Calculated properties

According to DFT-PBEsol, rhombohedral aluminium carbide (+1.12% shear strain between [1-100] and [0001]) has a static dielectric constant of 17.3.
According to DFT-r2SCAN, Ag1 Al1 Mg2 Se4 (I-42m) has a static dielectric constant of 7.4.